DFT results

Ag₃TlHfS₄ (P-43m, #215)
functional: DFT-r2SCAN
hole eff. mass (directional harmonic avg.): 0.803 m0
G_VRH: 4.55 GPa
E_Hill: 13.10 GPa
elastic stiffness c11: 58.28 GPa
elastic stiffness c12: 25.62 GPa

Xe (Fm-3m, #225)
functional: r2SCAN+D3(BJ)
G_VRH: 1.85 GPa
E_Hill: 4.60 GPa
elastic stiffness c11: 4.43 GPa
elastic stiffness c12: 2.23 GPa
elastic stiffness c44: 2.63 GPa

V₅Mo₃ (P4/mmm, #123), under uniaxial strain of +1.2% in the [001] direction
functional: DFT-r2SCAN
DOS near E_F (about ±0.2 eV): 1.062 states/eV per atom
strain energy E_s: 1.498 meV atom⁻¹
uniaxial stress (tension positive): 2.720 GPa

ZrTa₂SiC₄ (P3m1, #156)
functional: DFT-HSE06
remark: without LO-TO splitting
highest-frequency Γ mode without LO–TO splitting: 721 cm^-1

PbSi₄O₉ (P-6c2, #188)
functional: WC
remark: doubtful: it includes the strain energy of another functional's geometry
ΔE_f: -2.52 eV per atom

TaTiNb₅Pd (Immm, #71), under uniaxial strain of +2.4% in the [100] direction
functional: DFT-PBEsol
volume: 16.9 Å³ per atom

Mn₆Fe₃Co₂Ni (Cm, #8), ordered, space group Cm, 67% unlike pairs
functional: DFT-r2SCAN
lattice constant a: 8.903 Å
unit-cell edge length b: 7.300 Å
unit-cell edge length c: 4.268 Å
calculated density: 9.190 g/cc
avg. NN distance r_NN: 2.381 Å

Mg7Sn (P-6m2)
functional: MACE-MPA-0 (machine-learned potential)
elastic stiffness c44: 15.28 GPa
ν_H: 0.322
v_L (polycrystal): 4.881 km/s
transverse acoustic velocity v_T in polycrystalline form: 2.503 km/s
Debye temperature derived from elastic moduli: 293.7 K

Sc₄LiZnGa₂ (P4/mmm, #123)
functional: SevenNet-0 (machine-learned potential)
ΔE_f: -0.45 eV per atom

Ta₅Rh (Cmmm, #65)
functional: PET-OMAD-S (machine-learned potential)
remark: without LO-TO splitting
highest-frequency Γ mode without LO–TO splitting: 190 cm^-1

Ag2Cu2AlInGa2Se4Te4 (C2), +1% biaxial strain in the (100) plane
functional: DFT-r2SCAN
lattice constant a: 8.493 Å
unit-cell edge length b: 11.95 Å
unit-cell edge length c: 8.555 Å
calculated density: 5.548 g/cc
avg. NN distance r_NN: 2.528 Å
d_min(Ag–first shell): 2.644 Å

B20 PtAl (P213), +1.5% uniaxial strain along [110]
functional: r2SCAN+SOC
volume: 14.6 Å³ per atom

cyclohexasulfur (S), pressurized to 1.5 GPa
functional: evGW0@r2SCAN
computed direct band gap: 3.817 eV

AgSc₂AsSe₂ (I-4m2, #119), lattice parameters set to AgIn₂AsSe₂ values
functional: DFT-r2SCAN
bulk modulus K: 51 GPa

Ba₄Pd (Pm-3m, #221)
functional: DFT-PBEsol
bulk modulus K: 16 GPa

Li₃SbS₄ (I4/mmm, #139), pressurized to 4.5 GPa
functional: DFT (LDA)
computed energy band gap: 0.00 eV